Calculated properties

r²SCAN+rVV10 gives a shorted capacitor of polar (Pca21) Hf0.5Zr0.5O2 (001) between Ni(110) electrodes (8 cation planes thick, ordered alloy, fcc Ni strained to fit the film, abrupt single-domain model, polarization counted from cubic fluorite, at the interface that the polarization points toward) (remark: not checked against measurements; the film reconstructed here) a number of contacts from film O to electrode Ni, normalized by interface area of 7.6 per nm², a shortest contact distance between film O and electrode Ni atoms of 1.96 Å, an average contact length d_avg from oxygen in the film to nickel in the electrode of 1.99 Å, a number of contacts from film Zr to electrode Ni, normalized by interface area of 13.3 per nm², a shortest contact distance between film Zr and electrode Ni atoms of 2.45 Å and an average contact length d_avg from zirconium in the film to nickel in the electrode of 2.94 Å.